Computed values

| crystal | symmetry | system | theory | result |
|---|---|---|---|---|
| TiNbSiC | P-3m1 | - | r²SCAN+rVV10 | heat of formation -0.8 eV/atom |
| CsHS | P21/m | in the CsHSe lattice | r2SCAN meta-GGA | lowest zone-center optical phonon frequency (negative if imaginary) 28.82 cm^-1; average high-frequency dielectric constant 2.550; n∞ (orientational average) 1.597 |
| CdPb3SeTe3 | Amm2 | - | r2SCAN meta-GGA | directionally averaged hole effective mass (harmonic mean) 0.154 m_0 |
| InZnScLu | I4/mmm | +3% equibiaxial strain in (110), other strain components zero | HSE06 hybrid DFT | computed band gap Eg 0.0 eV |